r2SCAN+SOC run on VCu (Cmmm) finished: density of states within about 0.2 eV of the Fermi level = 1.057 states/eV per atom, mean Fermi velocity = 2.803 10⁵ m/s
r2SCAN+D3(BJ)-ATM run on Ca₂Pd₂Sn (Immm) finished: density of states within about 0.2 eV of the Fermi level = 0.459 states/eV per atom
DFT-LDA run on TiNb₂V₂N₅ (P3m1) finished: density of states within about 0.2 eV of the Fermi level = 0.343 states/eV per atom
SG4 run on Zn₂Sn₂Bi₃As (C2) finished: density of states within about 0.2 eV of the Fermi level = 0.070 states/eV per atom